intermetallic CrRu₂Ir₆ [C2/m], +1.6% biaxial strain in the (001) plane, other dimensions held
functional: r²SCAN
density of states within about 0.2 eV of the Fermi level: 0.909 states/eV per atom
energy relative to the unstrained cell: 17.63 meV/atom
mean in-plane stress, positive in tension: 12.12 GPa

intermetallic PtFe₄Ni₃ [C2]
functional: r²SCAN
density of states within about 0.2 eV of the Fermi level: 0.764 states/eV per atom
spin polarisation near the Fermi level: -64.66 %
largest spin moment on one atom: 3.066 μB

intermetallic NiAg₂CuSn₂ [Immm]
functional: TM
density of states within about 0.2 eV of the Fermi level: 0.444 states/eV per atom

CoPtPd2Si5 [P3m1]
functional: LDA
density of states within about 0.2 eV of the Fermi level: 0.379 states/eV per atom

intermetallic CoAgAl₆ [R3m]
functional: GGA-PBEsol
density of states within about 0.2 eV of the Fermi level: 0.532 states/eV per atom
spin polarisation near the Fermi level: -21.07 %
largest spin moment on one atom: 0.851 μB

intermetallic VIrRhCo [Pmmm]
functional: r²SCAN
density of states within about 0.2 eV of the Fermi level: 0.531 states/eV per atom
mean Fermi velocity: 4.447 10⁵ m/s

intermetallic YZnIn [P6̄2m]
functional: GGA-PBEsol
density of states within about 0.2 eV of the Fermi level: 0.167 states/eV per atom
energy relative to the C2/m structure: 33.71 meV/atom

CaYZn2Ga2 [P-3m1], -1% biaxial strain in the (0001) plane
functional: r²SCAN
density of states within about 0.2 eV of the Fermi level: 0.388 states/eV per atom
energy relative to the unstrained cell: 2.296 meV/atom
mean in-plane stress, positive in tension: -1.651 GPa